Formula  Theory  Remark  Result
InGaO3 (11-20) [P63/mmc] on AgLaOS (001) [P4/nmm]  r2SCAN+rVV10 with HSE06 band edges  -  valence offset (film less substrate) -1.23 eV; conduction offset (film less substrate) -0.324 eV
K3OI (110) [Pm-3m] on a CuAlS2 (110) [I-42d] substrate  r2SCAN+rVV10  -  work of separation 0.327 J/m²; shortest distance across 3.22 Å; interface dipole -2.27 eV
Bi2GeTe4 (0001) [R-3m] on a Si3N4 (10-10) [P31c] substrate  r2SCAN+rVV10  -  work of separation 0.774 J/m²; shortest distance across 2.14 Å; interface dipole -0.114 eV
Fm-3m Al(111) on P63/mmc Dy(0001)  r2SCAN+rVV10  -  work of separation 2.66 J/m²; shortest distance across 2.91 Å; contact potential 0.699 eV
Fm-3m Rh(111) on P-3m1 CaMg2Sb2(0001)  r2SCAN+rVV10 with HSE06 band edges  this method failed a lab check: a barrier's change between two metals on one substrate  electron barrier 0.330 eV; hole barrier 0.844 eV
YSb (100) [Fm-3m] on a ZnSnSb2 (100) [I-42d] substrate  r2SCAN+rVV10  this method failed a lab check: work of separation  work of separation 0.471 J/m²
monolayer Mg(OH)2 stacked on monolayer Mo0.5W0.5S2  r2SCAN+rVV10  -  binding energy 15.2 meV/Å²; spacing 2.41 Å; interface dipole -0.181 eV
RbErO2 (0001) [R-3m] on a MgO (100) [Fm-3m] substrate  r2SCAN+rVV10  -  work of separation 0.146 J/m²; shortest distance across 4.31 Å; interface dipole -0.244 eV
InTe (110) [Fm-3m] on a KAuO2 (010) [Pmmm] substrate, coincidence cell 2  r2SCAN+rVV10  -  shortest distance across 3.43 Å; interface dipole 1.54 eV
Fm-3m PbS(100) on I-42m Cu2CdSiTe4(001)  r2SCAN+rVV10  -  work of separation 0.546 J/m²; shortest distance across 2.26 Å; interface dipole -0.657 eV
Fm-3m Al(100) on P-62m Yb3Si5(10-10)  r2SCAN+rVV10  -  work of separation 1.71 J/m²; shortest distance across 2.48 Å
P63/mmc NiSb(10-11) on I-42m Cu2CdSiTe4(001)  r2SCAN+rVV10  this method failed a lab check: work of separation  work of separation 1.08 J/m²
P63/mmc Mg(0001) on P42/mnm MoO2(101)  r2SCAN+rVV10  -  work of separation 1.73 J/m²; shortest distance across 1.96 Å
BN (110) [F-43m] on GeO2 (10-10) [P3121], coincidence cell 3  r2SCAN+rVV10 with HSE06 band edges  -  valence offset (film less substrate) 1.72 eV; conduction offset (film less substrate) 2.08 eV
Si0.375Ge0.625–Si heterointerface on Ge(001)  HSE06 + SOC  -  electron barrier from the first layer into the second -0.556 eV; hole barrier from the first layer into the second 0.305 eV; computed first layer's gap 0.719 eV; computed second layer's gap 0.469 eV
In0.9375Ga0.0625As0.3125P0.6875/In0.6875Ga0.3125As0.5P0.5 on InP(001)  HSE06 + SOC  -  electron barrier from the first layer into the second -0.0152 eV; hole barrier from the first layer into the second -0.0773 eV; computed first layer's gap 1.04 eV; computed second layer's gap 0.945 eV